Simulation summary

Task: estimate the r²SCAN result for GaGe8As in Imm2, orthorhombic.
Answer: formation enthalpy -0.1 eV per atom

Q: What does the Bethe-Salpeter equation for an X-ray absorption spectrum (on r2SCAN's bands) give for ZnAlNOF6 in Ima2?
A: The Bethe–Salpeter N 1s photoabsorption cross section at the lowest-energy peak is 12.64 Mb.

Task: estimate the r²SCAN result for MgSnVO3F3 in Pca21.
Answer: bulk modulus B_0 143 GPa

Q: What does r²SCAN give for Cu2ZnMn5Te8 in P-4m2?
A: The volumetric mass density is 5.27 g/cm^3, the decomposition energy ΔE_d (compound minus competing phases) is 51 meV per atom, the cohesive energy of the solid is 3.15 eV per atom and the Fermi-level density of states is 0.31 per eV per atom.

Task: estimate the r2SCAN+rVV10 result for the (100) surface of tolovkite (IrSbS) in P213.
Answer: E_surf 1.5 J m-2

Task: estimate the r²SCAN result for K3SrTe in P4/nmm, tetragonal.
Answer: bulk modulus B_0 7 GPa

Task: estimate the r2SCAN+rVV10 result for Al2SiSe in I-42d, tetragonal.
Answer: volumetric mass density 2.87 g/cm^3, decomposition energy ΔE_d (compound minus competing phases) 74 meV per atom and cohesive energy of the solid 4.11 eV per atom

Q: What does r2SCAN+U give for LuMoO3 in Pnma, orthorhombic?
A: The formation enthalpy is -2.9 eV per atom.

Task: estimate the HSE06 result for Ba2LaPN4 in P2_1/m, monoclinic.
Answer: theoretical energy band gap 2.0 eV

Task: estimate the r2SCAN+U, of the electrons alone, at long wavelengths result for V2O5 in P4_2/mbc, tetragonal.
Answer: birefringence 0.229 and index of refraction (n) 2.156
In experiments on V2O5 (Pmmn), the refractive index is 2.42.

Task: estimate the HSE06 result for Ge3As2Te6 in C2/m, monoclinic.
Answer: theoretical minimum vertical gap between the valence and conduction bands 0.62 eV

Q: What does r²SCAN give for Pt13Ag3 in P-6m2?
A: The average volume per atom is 16 Å³/atom.

Q: What does r²SCAN give for the (101) facet of SrBiHfO4 in I4mm, tetragonal (remark: perhaps lowered by a distortion)?
A: The E_surf is 0.4 J m-2.

Q: What does r²SCAN give for SnGeTe2 in Cm, monoclinic?
A: The G is 21 GPa and the elastic modulus (E) is 50 GPa.

Task: estimate the r²SCAN result for CaTi2SnO6 in Pmc2_1, orthorhombic.
Answer: net magnetic moment μ 0.0 μ_B/atom

Task: estimate the r²SCAN result for SrCaHgSn in P4/nmm.
Answer: G 28.4 GPa and elastic modulus (E) 67.8 GPa

Q: What does r2SCAN, without spin-orbit coupling give for calcium-ferrite-type CaGa2O4 in Pnma, orthorhombic?
A: The electron band mass is 0.33 m_e.

Q: What does r2SCAN+rVV10 give for BeCdAs4 in Pc, monoclinic?
A: The net magnetic moment μ is 0.0 μ_B/atom.

Task: estimate the r²SCAN result for SrLaC4 in P2/c, monoclinic.
Answer: bulk modulus B_0 65 GPa

Q: What does r²SCAN give for Mg49Ge17Bi6Sb4 in F-43m?
A: The bulk modulus B_0 is 48 GPa.

Task: estimate the r²SCAN result for YWN3 in C2/c, monoclinic.
Answer: average volume per atom 15 Å³/atom

Task: estimate the r²SCAN result for ZnGa2SnAs4 in I-42m, tetragonal.
Answer: volumetric mass density 5.39 g/cm^3, decomposition energy ΔE_d (compound minus competing phases) 5 meV per atom and cohesive energy of the solid 3.07 eV per atom

Q: What does r²SCAN give for MnGa2Al2 in Pn-3m, cubic?
A: The net magnetic moment μ is 0.0 μ_B/atom.

Task: estimate the r2SCAN+rVV10 result for HgAu2SnSe4 in I-4.
Answer: theoretical energy band gap 0.0 eV

Task: estimate the r2SCAN+U result for CrO2 in P-31m, trigonal.
Answer: G 120 GPa and elastic modulus (E) 304 GPa

Q: What does PBEsol give for Rh5SnSi2 in I4/mcm, tetragonal?
A: The frequency shift per unit pressure of the highest Gamma-point phonon is 1.33 cm⁻¹ per GPa, the Grüneisen constant of the highest-wavenumber vibration at the Brillouin zone centre is 0.60, the pressure derivative of the highest Raman-active phonon frequency is 1.33 cm⁻¹ per GPa, the min. mode Gruneisen parameter at Γ (wavenumbers over 50 cm⁻¹) is -2.87, the bulk modulus from hydrostatic compression is 195 GPa and the highest Γ-point phonon frequency without LO–TO splitting is 434 cm⁻¹.

Q: What does r²SCAN give for BiAsO4 in P2_1/m, monoclinic?
A: The electronic part of the relative permittivity (ε_el) is 4.17.

Task: estimate the perturbation theory (r2SCAN) result for NaPb2LaSe4 in Imma, orthorhombic (temperature: 600, bands: hse06, carriers: holes, doping: 19).
Answer: high-frequency dielectric constant ε_∞ used in the AMSET calculation 9.8

Q: What does PBEsol give for LaCuC2 in Amm2, orthorhombic?
A: The formation enthalpy is 0.0 eV per atom.

Q: What does r²SCAN give for Zr2TiN in Immm, orthorhombic?
A: The bulk modulus B_0 is 148 GPa.

Q: What does r²SCAN give for the (210) facet of cubic pyrochlore Cd2Nb2O7?
A: The E_surf is 1.3 J m-2.

Task: estimate the r2SCAN+rVV10 result for AlAsTe in Pnma.
Answer: net magnetic moment μ 0.0 μ_B/atom